* GeTe [R3m], polar rhombohedral structure, in tension along [0001], other stresses relaxed: r2SCAN lowest phonon frequency (over a small supercell's wavevectors without the translations, negative if imaginary, at 10% tensile strain) 1.13 THz